First-principles data

optB88-vdW//rev-vdW-DF2 gives the reaction Ru(C6H6)(tmm)(g) + 4 NH3(g) → Ru(s) + C6H6(g) + 4 HCN(g) + 7 H2(g) (tmm: trimethylenemethane) (remark: this method missed its lab check, putting depositions too far uphill) an electronic energy of reaction of 6.46 eV, a reaction free energy at 200 °C with each gas at 1 bar of 0.40 eV, a reaction free energy at 300 °C with each gas at 1 bar of -0.53 eV and a reaction free energy at 400 °C with each gas at 1 bar of -1.48 eV.

ωB97X-D3(BJ) predicts that gaseous [CuH]2 (name: copper monohydride dimer) has an algebraically smallest Hirshfeld charge of an individual copper atom of 0.08 e, a maximum Hirshfeld atomic charge q_max(Cu) of 0.37 e, an algebraically smallest Hirshfeld charge of an individual hydrogen atom of -0.27 e and a maximum Hirshfeld atomic charge q_max(H) of -0.18 e.

ωB97X-D3(BJ) predicts that the reactant adduct in the vapor-phase protolysis step TaF₅ + HCOOH → Ta(HCOO)F₄ + HF (singlet state) has a molar entropy at 298 K and 1 bar referenced to the isolated reactants of -163.1 J/(mol K) and a sum of Hirshfeld atomic charges Σq over the fragment from reactant 1 of -0.22 e.

LDA predicts that polar orthorhombic (Pca21) ZrO2 with Y on 6.25% of the cation sites, Si on 3.12% of the cation sites and compensating vacancies on 1.56% of the O sites (stress-free, one quasi-random Zr29Y2SiO63 cell, single domain, axis 1 the long one and 3 along the polarization as counted from fluorite) (remark: not checked against measurements; functionals disagree widely) has a piezoelectric charge coefficient (d33) of -1.9 pm/V and a d33,f (clamped film, along c) of -2.37 pm/V.

HSE06 (partly with r2SCAN force constants) + T-matrix and Boltzmann transport gives a substitutional Pt impurity at the C site in zinc-blende SiC (defect charge +2, concentration 1e20 cm⁻³, carrier-phonon scattering not included) (remark: the same calculation in r2SCAN missed its lab check on dopants that give free carriers; from a small supercell, whose images affect the defect strongly) an average phonon-defect scattering rate at 2 THz due to the mass difference only of 4.7 ns⁻¹, an average phonon-defect scattering rate at 3 THz due to the mass difference only of 65 ns⁻¹, an average phonon-defect scattering rate at 4 THz due to the mass difference only of 840 ns⁻¹, an average phonon-defect scattering rate at 6 THz due to the mass difference only of 130 ns⁻¹, an average phonon-defect scattering rate at 8 THz due to the mass difference only of 66 ns⁻¹ and an average phonon-defect scattering rate at 12 THz due to the mass difference only of 78 ns⁻¹.

r2SCAN+rVV10 predicts that the band of the rock of CH3 bonded to Si (mixed with the antisymmetric Si-C stretch of CH3 bonded to Si; the 3rd highest in wavenumber of 3 such; 3 modes per cell) at the reacting site after the step O-H* + SiMe3(NMe2) → O-SiMe3* + HNMe2 on amorphous SiO₂ after drying (1.4 free OH/nm², with strained, exposed Si) (cell area 1.5 nm²) (remark: such values missed their lab check in r2SCAN+rVV10; one small patch, and a learned potential made the glass; the product may have lower forms) has a lower end of the band's harmonic frequency range of 685 1/cm and a harmonic wave number of the uppermost mode in the band of 703 1/cm.

a collision-limit estimate on PBE0-D3(BJ) gives the gas-phase reaction TaF4(NH2) → TaF4 + NH2 (remark: not checked against measurements) a log₁₀ of the upper-bound high-pressure-limit rate coefficient in s⁻¹ at 200 °C of -25.3, a log₁₀ of the upper-bound high-pressure-limit rate coefficient in s⁻¹ at 300 °C of -17.7 and a log₁₀ of the upper-bound high-pressure-limit rate coefficient in s⁻¹ at 400 °C of -12.3.

PBE0-D3(BJ)//ωB97X-D3(BJ) gives the F-loss channel forming TiFCl₂⁻ in DEA to gaseous TiF₂Cl₂ (remark: not checked against measurements) a minimum energy thermochemically required for the reaction at 0 K of 3.63 eV.

r2SCAN+rVV10 gives atomic F adsorbed on bare C54-TiSi2(001) (coverage 0.64 per nm²) (remark: the thin slab distorts; the surface is metastable, as it has a lower form) a shortest bond length between an F atom of the adsorbate and an Ti atom of the surface of 1.80 Å.

CCSD(T)//ωB97X-D3(BJ) gives the reaction AlCl₃(C₂H₄)(g) + e⁻ → AlCl₃⁺(g) + C₂H₄(g) + 2e⁻ (remark: not checked against measurements) a minimum energy thermochemically required for the reaction at 0 K of 12.04 eV.

r2SCAN gives a-Ga-Zn-O (Ga:Zn = 1:1) containing an H_i defect (162-atom cell, configuration 4) (remark: a learned potential made the glass; the activation energy is too high, to judge by measurements) a macroscopic migration barrier, highest saddle on the easiest long-range path minus deepest-site energy, q = +1 of 1.27 eV.

HSE06 predicts that defect-free O site near the all-amorphous interface of Al₂O₃ on InGaZnO₄ (0.7 Å into the amorphous InGaZnO4 from interface 2, total charge +1, reaction: O-H → H on another O, sought towards the channel's middle) (remark: one path at one site in one model; not checked against measurements) has an energy barrier from the initial state to the transition state of 0.27 eV.

optB88-vdW//rev-vdW-DF2 gives atomic F adsorbed on N-terminated ε-TaN(10-11) (remark: the same calculation in rev-vdW-DF2 missed its lab check) a chemisorption or physisorption energy (negative if bound) of -6.28 eV and a ΔE_f [HF(g)/H₂(g) reference] of -2.48 eV.

HSE06-D3//r2SCAN+rVV10 predicts that BCl3 adsorbed on Si(100)-(2×1), with one NH2 and one H on each dimer, and every NH2 on the same side of the row (coverage 0.85 per nm², intact) (remark: not checked against measurements) has an E_slab+ads − E_slab − E_ads,free of -1.65 eV.

r2SCAN molecular dynamics gives a primary knock-on silicon atom in Si₃N₄ (β-Si₃N₄ crystal structure, CN = 4 (N), 182-atom box at 0 K, [0.23 0.03 -0.26 1] recoil, 60° from a direct hit on a bonded neighbour, N atom 3.4 Å downrange at a lateral offset of 1.2 Å) (remark: not checked against measurements) a threshold displacement energy for any permanent damage of 34.2 eV and a TDE for Frenkel pair production (PKA or any other atom) of 34.2 eV.

PBEsol on rescaled r2SCAN geometries predicts that an excess oxygen atom in a-Ta₂N (single cell, lowest-energy site, Ta neighbors at 2.07, 2.11, 2.12 and 2.14 Å, no ZPE) (remark: not checked against measurements; the glass itself settled at a site, which makes this unsure; a learned potential made the glass) has a solution energy E_sol at the lowest-energy site (per atom, referenced to triplet O₂ gas) of -4.12 eV.

r2SCAN+rVV10 predicts that SO2 adsorbed on bare monoclinic ZrO2(-111) (coverage 0.75 per nm², intact) has an energy cost of deforming the surface to its adsorbed geometry of 1.92 eV, an energy cost of distorting the adsorbate from its free geometry to its adsorbed geometry of 0.53 eV, an interaction energy between the deformed adsorbate and the deformed surface of -4.83 eV, a nonlocal dispersion component of E_ads of -0.30 eV, a change in zero-point energy upon adsorption of 0.08 eV and a largest harmonic wavenumber of the adsorbed species of 983 1/cm.

r2SCAN + T-matrix and Boltzmann transport gives a substitutional Al impurity at the Mg site in MgO (defect charge +1, concentration 1e20 cm⁻³, carrier-phonon scattering not included) (remark: this method missed its lab check on dopants that give free carriers) a phonon thermal conductivity at room temperature with the defect's mass mismatch but unchanged force constants of 53.6 W m-1 K-1.

HSE06 on r2SCAN+rVV10 geometries predicts that t-phase ZrO₂ (space group P42/nmc) with 12.5 cation% Y and 12.5 cation% Nb (fully relaxed, single Zr₂₄Y₄Nb₄O₆₄ SQS) (remark: not checked against measurements) has a highest occupied level relative to that of the polar Pca2_1 phase, aligned at the anions of -0.13 eV and a conduction band minimum relative to that of the polar Pca21 phase (aligned at the anions) of 0.13 eV.

PBEsol predicts that an Ir self-adatom on Ir(111) in the presence of 0.25 ML Cl (remark: a lower site may have been missed; the added element's arrangement is assumed) has a minimum adatom–Cl distance at the TS of the lowest-barrier hop of 2.33 Å, an adatom z coordinate at the saddle point of the easiest hop, with the clean surface's topmost atom at z = 0 of 0.11 Å, a q_Bader at the saddle point of the easiest hop of 0.37 e and an abs(m_s) of the adatom from Hirshfeld partitioning, saddle point of the lowest-barrier hop of 0.00 Bohr magnetons.

PBE0-D3(BJ)//ωB97X-D3(BJ) gives the F-loss channel forming SrF⁻ in DEA to gaseous SrF₂ (remark: not checked against measurements) a minimum energy thermochemically required for the reaction at 0 K of 4.84 eV.

ωB97M-V/C-PCM//B3LYP-D4 gives HF + Zr(OH)₃(OZrF(OH)₂) → ZrF₂(OH)₂ + Zr(OH)₄ (in water) (non-ionized species at 1 mol·L⁻¹ in pure water, solvent not modeled explicitly) (remark: checked against only a few measurements) a Gibbs free energy of reaction at 25 °C of -47.3 kJ/mol.

rev-vdW-DF2//r2SCAN+rVV10 predicts that the removal of one surface atom as CoF3(g) on initially bare CoSi2(111), ending in a Si-Co-Si trilayer, after adsorbing 24.6 F per nm² (1.10 nm² surface cell) (remark: not checked against measurements; a rebuilt layer, which a real surface needn't reach; an upper bound) has a removal energy at the easiest site found, with any ligands taken from the surface of 7.89 eV.

rev-vdW-DF2 gives gaseous Zn2(C6H10NS2)4 (C6H10NS2 has SMILES S=C([S-])N1CCCCC1) (from the crystal with space group P-1, 1 formula unit per primitive cell) a net dipole moment of 0.00 D and an average Zn–S bond length of 2.374 Å.